DFT results

Al₅CuRu₄ (P4/mmm), +3% [100] uniaxial strain
functional: AM05
calculated bandgap: 0.00 eV

C₆H₅BrN₂ (P-1)
functional: HSE06+D3
calculated bandgap: 3.02 eV

HgMg₂S₂Te (Cm)
functional: DFT-PBEsol
calculated bandgap: 0.99 eV

Cd₂GePbP₄ (I-4)
functional: DFT-HSE06
calculated bandgap: 0.85 eV

Ga₃Sr₃Si₂SbO₁₄ (P321)
functional: r²SCAN0
calculated bandgap: 6.59 eV

Hg₃Ti₉CN₂ (P-3m1), lattice parameters set to Ti₉Zn₃CN₂ values
functional: DFT-HSE06
calculated bandgap: 0.00 eV

Mg2Ge2SbPAs2 (P1)
functional: DFT-PBEsol
calculated bandgap: 0.59 eV

Al₂InSc₃N₆ (Amm2)
functional: B1WC
calculated bandgap: 1.79 eV

KAlSe2 (I4/mcm)
functional: DFT-HSE06
calculated bandgap: 4.00 eV

zircon-type lutetium orthovanadate (I4₁/amd), +3% biaxial strain in (001), no Poisson relaxation
functional: DFT-HSE06
calculated bandgap: 4.56 eV
observed: unstrained LuVO4 (I41/amd): band gap = 3.8 eV (single crystal)

Sn₂HfS₆, 2D sheet
functional: DFT-r2SCAN
calculated bandgap: 1.41 eV

MgLaNi2Ga2 (P-3m1), +1.6% biaxial strain in the (0001) plane
functional: DFT (LDA)
calculated bandgap: 0.00 eV